First-principles data

* beta-quartz O2Si: DFT (LDA) total energy with respect to the Cmcm structure -10.77 meV atom⁻¹
* SSn (P63/mmc): DFT-r2SCAN (remark: doubtful: it includes the strain energy of another functional's geometry) total energy with respect to the Cmcm structure 147.4 meV atom⁻¹